Computed values

1. zinc-blende InP in F4̄3m, Si_In–O_P complex: HSE binding energy for Fermi level at the valence band maximum (positive means attraction) 0.28 eV, binding energy for Fermi level in the middle of the gap (positive means attraction) 0.28 eV, binding energy for Fermi level at the conduction band minimum (positive means attraction) 1.18 eV, binding energy for neutral pair from neutral constituents (positive means attraction) 1.18 eV
2. 2H-WSe₂, O_Se–Nb_W complex: r²SCAN binding energy for (Nb_W–O_Se) (q = -1) from Nb_W (q = -1) + O_Se (q = 0) (positive means attraction) 0.19 eV